PySCF (B3LYP, small basis) run on HF/trifluoroacetic acid at 230 °C and 10000 Pa (remark: the pressure is the additive's, beside 1,000 Pa of HF) finished: helper's saddle energy on nitride = -0.44 eV, helper's share of the nitride's rate = 0.95, log10 of the nitride's etch rate in nm/min = -1.11, log10 of the selectivity for nitride = 3.24